Calculated properties

single Cu adatom at an A-type step on Cu(111) with Ru in every other edge site
functional: transition-state theory on RPBE with PBEsol's prefactor
remark: the same calculation in r2SCAN+rVV10 missed its lab check on barriers; the added element's arrangement is assumed; the prefactor is assumed, and may be tenfold off; only a scale, as the barrier is under 3 kT
exchange rate per path for step descent at 400 °C: 1.3e+11 s⁻¹

Rh/Rh(111), single adatom at a B-type step with alternating Rh and Al edge atoms
functional: transition-state theory on r2SCAN+rVV10 with PBEsol's prefactor
remark: this method missed its lab check on barriers; the adatom is metastable, as it's lower once it enters or rearranges the surface; the slab's magnetism may be an artefact; the added element's arrangement is assumed; the prefactor is assumed, and may be tenfold off; only a scale, as the barrier is under 3 kT
exchange rate per path for step descent at 250 °C: 1.3e+11 s⁻¹
exchange rate per path for step descent at 400 °C: 2.4e+11 s⁻¹

single Ir adatom at an A-type step on Ir(111) with Ni in every other edge site
functional: transition-state theory on r2SCAN+rVV10 with PBEsol's prefactor
remark: this method missed its lab check on barriers; the adatom is metastable, as it's lower once it enters or rearranges the surface; the slab's magnetism may be an artefact; the added element's arrangement is assumed; the prefactor is assumed, and may be tenfold off; only a scale, as the barrier is under 3 kT
exchange rate per path for step descent at 25 °C: 9.1e+11 s⁻¹
exchange rate per path for step descent at 100 °C: 1.2e+12 s⁻¹
exchange rate per path for step descent at 250 °C: 1.5e+12 s⁻¹
exchange rate per path for step descent at 400 °C: 1.8e+12 s⁻¹